W native oxide, modeled as a-WO3 with 4.1 OH/nm², reaction butanal → C4H7O* + H* (as an enolate), 1.46 nm² cell by r2SCAN+rVV10 (remark: one patch of a glass that a learned potential made) → length of the H-O bond created by the reaction, measured in the product 0.97 Å, length of the O-W bond created by the reaction, measured in the product 1.92 Å
amorphous HfO2 film surface with an areal OH density of 6.7/nm², reaction ethanedithiol → C2H5S2* + H* (by S-H scission; ethanedithiol = 1,2-ethanedithiol), 1.19 nm² cell by r2SCAN+rVV10 (remark: one patch of a glass that a learned potential made) → length of the H-O bond created by the reaction, measured in the product 1.06 Å, length of the S-Hf bond created by the reaction, measured in the product 2.72 Å
a-SiO2 in the dried state (surface concentration of free OH: 1.4/nm²) with Si sites that are strained and exposed, reaction PH3 → PH2* + H* (with the H going to the surface's O, opening one of the surface's Si-O bonds), 1.45 nm² cell by r2SCAN+rVV10 (remark: one patch of a glass that a learned potential made; the slab has a lower form) → length of the H-O bond created by the reaction, measured in the product 0.96 Å, length of the P-Si bond created by the reaction, measured in the product 2.23 Å